{"formula": "K2Sn2Se5", "sg": "C2/c", "xc": "DFT (PBEsol)", "shortest bond length from K to its first coordination sphere [Å]": 3.270, "maximum first-shell bond length around potassium [Å]": 4.159}